Within PET-OMat-S (machine-learned potential), the (110) face of ThSi2-type BaGe2 (film thickness 6.7 Å) is found to have a surface formation energy of 0.4 J/m^2.
The (010) surface of PtNiSi2 (space group Pmn21) (5.4 Å film) was studied in MACE-MPA-0 (machine-learned potential), where its surface formation energy equals 1.6 J/m^2.
The (100) face of SnSiO4 (space group #4) (film thickness 13.9 Å) was studied in PBE+D3(BJ) (remark: doubtful: it includes the strain energy of another functional's geometry), where its surface formation energy equals 0.4 J/m^2.
Within r2SCAN, the (100) surface of NbP2 (space group C2/m) (11.6 Å film) is found to have a surface formation energy of 2.3 J/m^2.
The (110) face of CsKF2 (space group #123) (film thickness 5.8 Å) was studied in PBE+D3, where its surface formation energy equals 0.3 J/m^2.
Within r2SCAN, the (010) face of PdNiGeSi (space group #31) (film thickness 10.9 Å) is found to have a surface formation energy of 1.5 J/m^2.
The (100) surface of HfO2 (space group Pca21) (7.8 Å film) was studied in AM05 (remark: doubtful: it includes the strain energy of another functional's geometry), where its surface formation energy equals 1.4 J/m^2.
Within vdW-DF-cx, the (10-10) surface of TiMoN2 (space group P-3m1) (5.0 Å film) (remark: doubtful: it includes the strain energy of another functional's geometry) is found to have a surface formation energy of 2.4 J/m^2.